We ran DFT (PBE) on Cr6Ti2CN3 in C2, monoclinic (remark: doubtful: the average over energy may be far from the value at the Fermi level itself, and can even change the other way) and found that its density of states within about 0.4 eV of the Fermi energy is 0.958 states/eV per atom.

We ran DFT (PBEsol) on Mo3Nb2ZrC6 in P2/m, monoclinic and found that its density of states within about 0.4 eV of the Fermi energy is 0.427 states/eV per atom.